{"compound": "BaZn", "space_group": "Cmcm", "method": "BEEF-vdW", "density of states within about 0.4 eV of the Fermi level [states/eV per atom]": 1.048, "energy relative to the CsCl type structure [meV/atom]": 37.66}
{"compound": "AlNb₂Mo₂W", "space_group": "Cm", "method": "r²SCAN", "density of states within about 0.4 eV of the Fermi level [states/eV per atom]": 0.749, "shear modulus (Hill average) [GPa]": 69.94, "Young's modulus (Hill average) [GPa]": 189.2, "highest zone-centre vibration of the computed cell [cm⁻¹]": 339.2, "energy of mixing from AlNb2Mo3 and AlNb2W3 in the Cmmm structure [meV/atom]": 4.662, "Poisson's ratio (Hill average)": 0.353}
{"compound": "Sr₄IrAu", "space_group": "P4/mmm", "method": "LDA", "density of states within about 0.4 eV of the Fermi level [states/eV per atom]": 0.372}
{"compound": "HfMoSn₂S₈", "space_group": "C2/m", "system": "+1.5% biaxial strain in the (010) plane, other dimensions held", "method": "HSE06", "density of states within about 0.4 eV of the Fermi level [states/eV per atom]": 0.211, "energy relative to the unstrained cell [meV/atom]": 3.487, "mean in-plane stress, positive in tension [GPa]": 1.582}